First-principles data

- Si, Pt substitutional complexed with an interstitial Li atom, most stable geometry for each charge state: DFT-r2SCAN (remark: the spin is unsure) relaxation volume (charge +1, Fermi level at the valence band top) 4.2 Å³, relaxation volume (charge +1, Fermi level at the conduction band bottom) 1.4 Å³, slope of the formation energy with tensile biaxial strain in the (001) plane (charge +1, Fermi level at the valence band top, minimum over orientations) -109 meV/%, slope of the formation energy with tensile biaxial strain in the (001) plane (charge +1, Fermi level at the valence band top, maximum over orientations) 6 meV/%, slope of the formation energy with tensile strain under uniaxial stress along [110] (charge +1, Fermi level at the valence band top, minimum over orientations) -131 meV/%, slope of the formation energy with tensile strain under uniaxial stress along [110] (charge +1, Fermi level at the valence band top, maximum over orientations) 30 meV/%
- amorphous form of Ga2O3, Ga atom (bonded to 4 O; 3.46 Å from the defect) at an O vacancy holding one H (charge -1; as H on metal; the missing O was bonded to 3 Ga; nearest metals Ga at 1.5 Å, Ga at 1.7 Å, Ga at 2.0 Å, Ga at 3.1 Å and Ga at 3.3 Å): LAK on r²SCAN geometries (remark: such values missed their lab check; a learned potential made the glass; metals trap two of the electrons; the sign means little, as η is near 1) quadrupole coupling C_Q of ⁷¹Ga -18.0 MHz
- GaAlSb2 (P-4m2), interstitial Cl atom, ordered alloy: DFT-HSE06 (remark: a lower state may be missing; spin-orbit coupling matters here, and is left out; this method missed its lab check) transition level above valence band (+1/-1) 0.41 eV, transition level below conduction band (+1/-1) 0.68 eV
- gas-phase reaction GaF3 + PH3 → Ga(PH2)F2 + HF: transition-state theory with Eckart tunneling on ωB97M-V//ωB97X-D3(BJ) (remark: this method missed its lab check on rates) log10 of the rate constant in cm³ molecule⁻¹ s⁻¹ (100 °C, high-pressure limit) -18.8, log10 of the rate constant in cm³ molecule⁻¹ s⁻¹ (200 °C, high-pressure limit) -17.6, log10 of the rate constant in cm³ molecule⁻¹ s⁻¹ (300 °C, high-pressure limit) -16.8, log10 of the rate constant in cm³ molecule⁻¹ s⁻¹ (400 °C, high-pressure limit) -16.2
- RuAl (Pm-3m), atomic nitrogen adsorbed on the (110) surface, (5 4 -1) vicinal slab, no reconstruction, steps ∥ [1-11], terraces 10.9 Å across, 1 N/10.3 Å of step, mid-terrace adsorption with 2-fold bonding to terrace Ru: DFT-PBEsol height above the unrelaxed terrace 1.07 Å, shortest N-Ru distance (the lower of its 2 distinct values) 1.84 Å, shortest N-Ru distance (the higher of its 2 distinct values) 1.85 Å
- the reactant complex of the gas-phase addition MoO2(acac)2 + SiH2Cl2 → MoO(SiH2ClO)(acac)2Cl, singlet; acac: acetylacetonate: ωB97X-D3(BJ) entropy at 298 K and 1 bar relative to the separated reactants -162.0 J/(mol K), total Hirshfeld charge on the first reactant's atoms 0.08 e
- antiferrodistortive SrTiO3, Cr substituting for Ti, charge -1, spin 3/2, about C1 symmetry, nucleus: Cr with 6 O at 1.97 to 1.99 Å, part of the defect and with the most spin: r²SCAN on HSE06 geometries (remark: not checked against measurements; some of the distortion may be the host's own; its structure isn't quite that of the measured centre) quadrupole coupling eQVzz/h of ⁵³Cr 0.66 MHz
- Sn-substituted Pca2₁ ZrO2, 6.25% of cation sites, film orientation (111), -2% biaxial strain, Zr30Sn2O64 simulation cell, one quasi-random structure: r²SCAN+rVV10 (remark: not checked against measurements) mean static permittivity (at fixed strain) 23.3, static permittivity normal to the film (at fixed strain) 24.4, mean optical permittivity 5.04, static permittivity along the long axis a (at fixed strain) 20.0, static permittivity along b (at fixed strain) 24.1, static permittivity along the polar axis c (at fixed strain) 25.9